Simulation summary

Within PET-OMAD-S (machine-learned potential), monoclinic La$_{4}$Te$_{2}$SeS (space group #10) is found to have a bulk modulus K of 63 GPa.